Q: What does r2SCAN on HSE06 geometries give for scandium replacing hafnium next to magnesium replacing hafnium in monoclinic hafnium oxide (charge 0, spin 1/2, about C1 symmetry, nucleus: Hf with 7 O at 2.05 to 2.31 Å, 3.12 Å from the atom with the most spin)?
A: The net spin on the atom (in its Voronoi cell) is -0.006 electrons.

Q: What does r2SCAN on HSE06 geometries give for a carbon vacancy next to vanadium replacing silicon in 4H-silicon carbide (4H polytype, charge -2, spin 1/2, on the hexagonal site of C and the quasi-cubic site of Si, about Cs symmetry, nucleus: C with 3 Si at 1.84 to 1.86 Å and 1 V at 2.26 Å, 2.26 Å from the atom with the most spin)?
A: The net spin on the atom (in its Voronoi cell) is 0.006 electrons.

Task: estimate the hybrid DFT (HSE06) result for chromium replacing zirconium in monoclinic zirconia (charge -2, spin 2, about C1 symmetry, nucleus: Cr with 4 O at 1.98 to 2.12 Å, part of the defect and with the most spin).
Answer: net spin on the atom (in its Voronoi cell) 3.713 electrons, net s spin on the atom (in its PAW sphere) 0.054 electrons, net p spin on the atom (in its PAW sphere) 0.026 electrons and net d spin on the atom (in its PAW sphere) 3.572 electrons

Task: estimate the r2SCAN on HSE06 geometries result for yttrium replacing lanthanum next to yttrium replacing lanthanum in A-lanthanum oxide (charge -1, spin 1/2, about C1 symmetry, nucleus: Y with 7 O at 2.22 to 2.95 Å, part of the defect, 5.26 Å from the atom with the most spin) (remark: the defect's images may have set the spin's place).
Answer: net spin on the atom (in its Voronoi cell) 0.041 electrons

Task: estimate the DD-PBE0 on HSE06 geometries result for manganese replacing silicon in zinc blende Si₀.₅Ge₀.₅ (F-43m) (an ordered alloy, charge 0, spin 3/2, about C3v symmetry, nucleus: Ge with 3 Si at 2.38 Å and 1 Mn at 2.45 Å, 2.45 Å from the atom with the most spin) (remark: may be spin-contaminated; sensitive to the k-mesh).
Answer: net spin on the atom (in its Voronoi cell) 0.022 electrons

Task: estimate the DD-PBE0 on HSE06 geometries result for rhodium replacing hafnium in ordered Hf₀.₅Zr₀.₅O₂ (Pc) (polar orthorhombic phase, Hf and Zr in alternate (001) planes, charge -2, spin 1/2, about C1 symmetry, nucleus: Zr with 7 O at 1.96 to 2.29 Å, 3.49 Å from the atom with the most spin).
Answer: net spin on the atom (in its Voronoi cell) 0.004 electrons

Q: What does DD-PBE0 on HSE06 geometries give for iridium replacing silicon in α-quartz silica (P3₂21) (charge -1, spin 1, about C2 symmetry, nucleus: Si with 4 O at 1.60 to 1.62 Å, 3.03 Å from the atom with the most spin, mean of 2 alike)?
A: The net spin on the atom (in its Voronoi cell) is 0.001 electrons.

Q: What does DD-PBE0 on HSE06 geometries give for an antimony substitutional next to a sulfur substitutional in silicon (charge 0, spin 1/2, about C3v symmetry, nucleus: Si with 4 Si at 2.35 to 2.36 Å, 3.86 Å from the atom with the most spin, mean of 3 alike) (remark: the cell is far too small for this state)?
A: The net spin on the atom (in its Voronoi cell) is 0.010 electrons.

Task: estimate the PBEsol on HSE06 geometries result for Fe on Ga's site next to In on Ga's site in beta-Ga2O3 (C2/m) (charge 0, spin 5/2, on the Ga site with 6 O at a mean 2.00 Å and the Ga site with 6 O at a mean 2.00 Å, about C1 symmetry, nucleus: Fe with 6 O at 1.94 to 2.12 Å, part of the defect and with the most spin).
Answer: net spin on the atom (in its Voronoi cell) 4.051 electrons

Task: estimate the PBEsol on HSE06 geometries result for mercury replacing silicon in beta-silicon nitride (P6₃/m) (charge -1, spin 1/2, about Cs symmetry, nucleus: Hg with 4 N at 2.07 to 2.16 Å, part of the defect, 2.16 Å from the atom with the most spin).
Answer: net spin on the atom (in its Voronoi cell) 0.148 electrons

Q: What does DD-PBE0 on HSE06 geometries give for the hydrogen interstitial next to selenium replacing arsenic in gallium arsenide (charge +1, spin 1/2, about C3v symmetry, nucleus: Ga with 4 As at 2.44 to 2.45 Å, 5.86 Å from the atom with the most spin, mean of 3 alike) (remark: this charge is never the stable one)?
A: The net spin on the atom (in its Voronoi cell) is 0.008 electrons.

Task: estimate the DD-PBE0 on HSE06 geometries result for zinc replacing tin next to tantalum replacing tin in rutile tin dioxide (charge 0, spin 1/2, about Cs symmetry, nucleus: Sn with 6 O at 2.01 to 2.14 Å, 2.14 Å from the atom with the most spin).
Answer: net spin on the atom (in its Voronoi cell) -0.006 electrons